Calculated properties

## amorphous HfO2 with 6.7 OH per nm², reaction [C2H3O2]* + HfCpCl3 → Cl* + [C2H3O2]Hf(C5H5)Cl2* (HfCpCl3 = trichloro(cyclopentadienyl)hafnium) at a full inhibitor layer of acetic acid (bound by AcOH + OH* → C2H3O2* + H2O; 6.7 per nm²), less one molecule per cell,, 1.19 nm² cell
HSE06-D3(BJ)//r²SCAN+rVV10 results
remark: not checked against measurements; one patch of a glass that a learned potential made; other bonds change too
reaction energy before product desorption, relative to the separated reactants: -0.34 eV

## O-precovered Mo(110) (θ = 0.5 ML, threefold hollows, 2×1 structure), reaction MoCl5 → MoCl4* + Cl* at a full inhibitor layer of aniline (bound by aniline → C6H6N* + ½ H2; 3.9 per nm²), less one molecule per cell,, in-plane cell area 1.82 nm²
rev-vdW-DF2//r²SCAN+rVV10 results
remark: not checked against measurements
reaction energy before product desorption, relative to the separated reactants: -1.54 eV

## bare TiN(100), reaction ZrCl4 → ZrCl3* + Cl* at a full inhibitor layer of aniline (bound by aniline → C6H6N* + ½ H2; 4.5 per nm²), less one molecule per cell,, 1.78 nm² cell
optB88-vdW//r²SCAN+rVV10 results
remark: not checked against measurements; its electronic state is in doubt
reaction energy before product desorption, relative to the separated reactants: -1.17 eV

## bare Cu(111), reaction [C6H6N]* + NiCp2 → C5H5* + [C6H6N]Ni(C5H5) (NiCp2 = bis(cyclopentadienyl)nickel) at a full inhibitor layer of aniline (bound by aniline → C6H6N* + ½ H2; 5.4 per nm²), less one molecule per cell,, 1.48 nm² cell
r²SCAN+rVV10 results
remark: not checked against measurements
E(separated products) − E(separated reactants): 1.16 eV

## SiOCH model surface of methylated a-SiO<sub>2</sub> (2.8 Si-CH<sub>3</sub>/nm², 1.4 OH/nm²), reaction O-[C3H9Si]* + Ir(MeCp)(chd) → O-Ir(chd)* + [C3H9Si]MeCp (Ir(MeCp)(chd) = (1,3-cyclohexadiene)(methylcyclopentadienyl)iridium) at a full inhibitor layer of (dimethylamino)trimethylsilane (bound by SiMe3(NMe2) + H* → SiC3H9* + C2H7N; 0.7 per nm²), in-plane cell area 1.45 nm²
optB88-vdW//r²SCAN+rVV10 results
remark: not checked against measurements; one patch of a glass that a learned potential made; the slab may have a lower form
reaction energy before product desorption, relative to the separated reactants: 2.08 eV
E(separated products) − E(separated reactants): 2.36 eV

## pristine Ru(0001), reaction [C8H17S]* + RuO4 → [C8H17S]ORuO3* at a full inhibitor layer of 1-octanethiol (bound by OctSH → C8H17S* + ½ H2; 5.7 per nm²), in-plane cell area 1.57 nm²
r²SCAN+rVV10 results
remark: not checked against measurements; other bonds change too
reaction energy before product desorption, relative to the separated reactants: -2.82 eV

## Cu2O(100) with 5.6 bridging OH per nm² (a model of copper's native oxide), carrying the product of O-H* + RuCpEt(CO)2 → O-RuEt(CO)2* + CpH, reaction RuEt(CO)2* + H2 → RuH(CO)2* + C2H6, in-plane cell area 1.43 nm²
optB88-vdW//r²SCAN+rVV10 results
remark: not checked against measurements; the precursor's own reaction is doubtful
E(separated products) − E(separated reactants): 0.65 eV
reaction energy including product desorption, relative to the separated reactants, with the surface annealed: -0.36 eV

## native oxide of molybdenum, modeled as amorphous MoO<sub>3</sub> with 4.1 OH per nm², reaction O-[C4H12NSi]* + Hf(NMe2)4 → O-Hf(NMe2)3* + [C4H12NSi]NMe2 (Hf(NMe2)4 = tetrakis(dimethylamido)hafnium) at a full inhibitor layer of bis(dimethylamino)dimethylsilane (bound by SiMe2(NMe2)2 + H* → SiC4H12N* + C2H7N; 2.0 per nm²), in-plane cell area 1.46 nm²
optB88-vdW//r²SCAN+rVV10 results
remark: not checked against measurements; a structure isn't fully relaxed; one patch of a glass that a learned potential made
reaction energy before product desorption, relative to the separated reactants: -1.63 eV

## disordered RuO2 layer on Ru(0001), with 3.8 OH per nm² (a model of ruthenium's native oxide), reaction C2H3O2* + H2O → AcOH + OH* at a full inhibitor layer of acetic acid (bound by AcOH + OH* → C2H3O2* + H2O; 3.8 per nm²), 1.57 nm² cell
rev-vdW-DF2//r²SCAN+rVV10 results
remark: r2SCAN+rVV10 missed its lab check on layers' densities and losses; a structure isn't fully relaxed; its electronic state is in doubt; one patch of a glass that a learned potential made; other bonds change too
reaction energy before product desorption, relative to the separated reactants: -0.02 eV
reaction energy for desorption of the gaseous product: 0.85 eV

## product state of O-H* + Ru(EtCp)(NC4H4) → O-Ru(EtCp)* + pyrrole on a-Al<sub>2</sub>O<sub>3</sub> at 7.2 OH nm⁻², reaction Ru(EtCp)* + H2 → RuH* + EtCpH, in-plane cell area 1.11 nm²
HSE06-D3(BJ)//r²SCAN+rVV10 results
remark: not checked against measurements; one patch of a glass that a learned potential made; the precursor's own reaction is doubtful; the reference surface relaxed to a lower form; the slab has a lower form
E(separated products) − E(separated reactants): 3.83 eV
reaction energy including product desorption, relative to the separated reactants, with the surface annealed: 2.91 eV

## hydroxylated monoclinic ZrO2(-111), with 4.5 bridging OH per nm², carrying the product of Ru(dmbd)(CO)3 → Ru(dmbd)(CO)2* + CO, reaction Ru(dmbd)(CO)2* + H2 → RuH(CO)2(dmbd·H)*, in-plane cell area 1.33 nm²
r²SCAN+rVV10 results
remark: not checked against measurements
reaction energy before product desorption, relative to the separated reactants: 0.42 eV

## native cobalt oxide, modelled as wurtzite CoO(0001) with 5.7 bridging OH/nm², reaction O-H* + Hf(NMe2)4 → O-Hf(NMe2)3* + HNMe2 (Hf(NMe2)4 = tetrakis(dimethylamido)hafnium) at a full inhibitor layer of bis(dimethylamino)dimethylsilane (bound by SiMe2(NMe2)2 + H* → SiC4H12N* + C2H7N; 2.8 per nm²), less one molecule per cell,, in-plane cell area 1.40 nm²
rev-vdW-DF2//r²SCAN+rVV10 results
remark: not checked against measurements; this method nearly closes the oxide's gap
reaction energy before product desorption, relative to the separated reactants: -0.26 eV
E(separated products) − E(separated reactants): -0.10 eV